DFT results

Task: estimate the r2SCAN result for a Mg_Hf center in monoclinic HfO2 in #14 (in the q = 0 charge state) (remark: such values missed their lab check, which had only other elements; the frozen core may make Hf's shifts 10 to 20% too large).
Answer: defect-induced change in the 4f binding energy of one hafnium atom 3.2 Å from the center of the defect (initial-state model, relative to the perfect crystal) -0.15 eV, initial-state Hf 4f BE shift vs. pristine bulk (one atom at 3.4 Å from the defect center, lower-valued of 2 distinct environments there) -0.10 eV, initial-state Hf 4f core-level binding energy shift relative to the pristine crystal for an atom 3.4 Å from the defect center (higher value of 2 inequivalent site types at that distance) 0.08 eV, initial-state Hf 4f BE shift vs. pristine bulk (one atom at 3.5 Å from the defect center, lower-valued of 2 distinct environments there) -0.03 eV, initial-state Hf 4f core-level binding energy shift relative to the pristine crystal for an atom 3.5 Å from the defect center (higher value of 2 inequivalent site types at that distance) 0.05 eV and defect-induced change in the 4f binding energy of one hafnium atom 3.6 Å from the center of the defect (initial-state model, relative to the perfect crystal) 0.17 eV